formula  symmetry  method  result
La2GeTaN5  Cmc21  r²SCAN  average partial charge on lanthanum by Bader partitioning 1.94 e; average partial charge on germanium by Bader partitioning 1.93 e; average partial charge on tantalum by Bader partitioning 2.50 e; average partial charge on nitrogen by Bader partitioning -1.66 e
Ni₂ZnP  Pnma, orthorhombic  r²SCAN  average partial charge on nickel by Bader partitioning 0.01 e; average partial charge on zinc by Bader partitioning 0.48 e; average partial charge on phosphorus by Bader partitioning -0.49 e
MgAgZnAl₂  I4mm, tetragonal  r²SCAN  average partial charge on magnesium by Bader partitioning 1.57 e; average partial charge on silver by Bader partitioning -1.70 e; average partial charge on zinc by Bader partitioning -1.33 e; average partial charge on aluminum by Bader partitioning 0.73 e
La₂ScSn₂  P4/mbm, tetragonal  r²SCAN  average partial charge on lanthanum by Bader partitioning 1.26 e; average partial charge on scandium by Bader partitioning 0.88 e; average partial charge on tin by Bader partitioning -1.70 e
TiNi₂Pt₈  C2/m, monoclinic  r²SCAN  average partial charge on titanium by Bader partitioning 1.70 e; average partial charge on nickel by Bader partitioning 0.46 e; average partial charge on platinum by Bader partitioning -0.33 e
Cs₂AgAu  Amm2, orthorhombic  r²SCAN  average partial charge on cesium by Bader partitioning 0.69 e; average partial charge on silver by Bader partitioning -0.54 e; average partial charge on gold by Bader partitioning -0.85 e
V₂CrMn  F4̄3m, cubic  r²SCAN  average partial charge on vanadium by Bader partitioning 0.39 e; average partial charge on chromium by Bader partitioning -0.15 e; average partial charge on manganese by Bader partitioning -0.63 e
Ca₂ScPt₃Si₄  P4̄m2, tetragonal  r²SCAN  average partial charge on calcium by Bader partitioning 1.42 e; average partial charge on scandium by Bader partitioning 1.54 e; average partial charge on platinum by Bader partitioning -1.90 e; average partial charge on silicon by Bader partitioning 0.33 e
Ba₂B₂O₅  Immm, orthorhombic  r²SCAN  average partial charge on barium by Bader partitioning 1.63 e; average partial charge on boron by Bader partitioning 2.41 e; average partial charge on oxygen by Bader partitioning -1.62 e
ZrFeSi  Pnma, orthorhombic  r²SCAN  average partial charge on zirconium by Bader partitioning 1.48 e; average partial charge on iron by Bader partitioning -0.19 e; average partial charge on silicon by Bader partitioning -1.29 e
Na₂SiSe₄  C2/m, monoclinic  r²SCAN+rVV10  average partial charge on sodium by Bader partitioning 0.88 e; average partial charge on silicon by Bader partitioning 2.30 e; average partial charge on selenium by Bader partitioning -1.01 e
Fe₂Co₃Si  Cmmm, orthorhombic  r²SCAN  average partial charge on iron by Bader partitioning 0.36 e; average partial charge on cobalt by Bader partitioning -0.28 e; average partial charge on silicon by Bader partitioning 0.11 e